Calculated properties

1. Hf$_{2}$TiZr$_{6}$Ag$_{3}$ intermetallic (space group Cmmm), +3% biaxial strain in the (001) plane: DFT-PBEsol volume 20.6 Å³ per atom
2. titanium(IV) nitride (space group C2/m): DFT-r2SCAN calculated band gap 0.55 eV [observed: Ti3N4 (phase not stated): optical gap = 0.93 eV]
3. ZrRhPtIn intermetallic (space group I-4m2): DFT-r2SCAN formation energy -0.87 eV per atom
4. Ca2NI (space group P63/mmc), +3% biaxial strain in the (10-10) plane: DFT-HSE06 calculated band gap 3.16 eV
5. Sc3Ti3Ru2Al4 (space group I4/mmm): r2SCAN+D3(BJ)-ATM volume 16.5 Å³ per atom
6. LaTi$_{2}$Al$_{4}$ intermetallic (space group I4/mmm): DFT-HSE06 bulk modulus 93 GPa
7. B4AsP3 (space group Cm): DFT-HSE06 (remark: doubtful: it includes the strain energy of another functional's geometry) energy of mixing from BP and BAs in the P63mc structure 13.34 meV/atom
8. LaY$_{3}$Ni$_{4}$ intermetallic (space group Cm): DFT-r2SCAN density of states within about 0.4 eV of the Fermi level 0.740 states/eV per atom, highest zone-centre vibration of the computed cell 170.1 cm⁻¹, energy of mixing from LaNi and YNi in the Cmcm structure 9.336 meV/atom
9. rock-salt ZnO (space group Fm-3m), -1% uniaxial strain along [111]: DFT-HSE06 calculated smallest direct gap 3.934 eV [observed: unstrained ZnO (P63mc): band gap = 3.2 eV (bulk)]
10. LaRhP (lanthanum rhodium phosphide) (space group P6$_{3}$/mmc): SCAN formation energy -1.38 eV per atom
11. Zr$_{2}$As (zirconium arsenide) (space group I4/mmm), at 16 GPa: DFT (LDA) density of states within about 0.2 eV of the Fermi level 0.517 states/eV per atom
12. Mn$_{2}$Fe$_{4}$Al$_{3}$In$_{3}$ intermetallic (space group I4/mmm): HSE12 (remark: doubtful: it relaxed to a cell whose proportions differ from the given one's by over 8%) volume 16.7 Å³ per atom
13. magnesium boron nitride (space group P4/mmm), -2% biaxial strain in the (001) plane: DFT-HSE06 calculated smallest direct gap 1.703 eV
14. CaHfNi$_{2}$ intermetallic (space group P4/mmm): DFT (LDA) density of states within about 0.2 eV of the Fermi level 0.640 states/eV per atom, mean Fermi velocity 4.014 10⁵ m/s
15. wurtzite MgSe (space group P63mc): DFT-r2SCAN volume 26.2 Å³ per atom
16. MgAsPN$_{4}$ (space group Cc): PET-MAD-S 1.6 (machine-learned potential) volume 12.5 Å³ per atom